[SevenNet-0+D3(BJ) (machine-learned potential)] orthorhombic ordered Sn0.5Si0.5O2 (Cmmm, No. 65), +1.5% biaxial strain parallel to (001), zero out-of-plane strain: energy relative to the unstrained cell = 7.286 meV/atom, mean in-plane stress, positive in tension = 7.433 GPa
[PET-OMAD-S (machine-learned potential)] monoclinic In6Se7 (indium selenide) (P2_1/m, No. 11), uniaxial strain ε = -2% along [100]: energy relative to the unstrained cell = 1.422 meV/atom, uniaxial stress, positive in tension = -0.931 GPa
[r2SCAN+D3(BJ)] Hf2SSe2Te (P3m1), +3.38% shear strain between [11-20] and [0001]: energy relative to the unstrained cell = 0.939 meV/atom, shear stress = 0.344 GPa
[PBE+D3] rhombohedral ordered InP0.875As0.125 (R3, No. 146), uniaxial strain ε = -1.2% along [0001]: energy relative to the unstrained cell = 0.948 meV/atom, uniaxial stress, positive in tension = -1.050 GPa